Calculated properties

formula, space group, theory, result
orthorhombic BaSrAuN, Cmcm, G0W0 from HSE06 with spin-orbit coupling, signed inversion gap at the G0W0 level (negative when bands are inverted) 0.77 eV; energy margin of the topological classification (G0W0) 0.77 eV; lasting inversion energy from one-shot GW 0.77 eV
Ga4Bi3As, P-43m, G0W0 from HSE06 with spin-orbit coupling, signed inversion gap at the G0W0 level (negative when bands are inverted) -1.17 eV; energy margin of the topological classification (G0W0) 1.17 eV; lasting inversion energy from one-shot GW 0.00 eV
Mg3W7N12, R-3, G0W0 from HSE06 with spin-orbit coupling, signed inversion gap at the G0W0 level (negative when bands are inverted) -0.03 eV; energy margin of the topological classification (G0W0) 0.03 eV
rhombohedral germanium selenide, R-3m, G0W0 from HSE06 with spin-orbit coupling, signed inversion gap at the G0W0 level (negative when bands are inverted) 0.53 eV; energy margin of the topological classification (G0W0) 0.53 eV; lasting inversion energy from one-shot GW 0.53 eV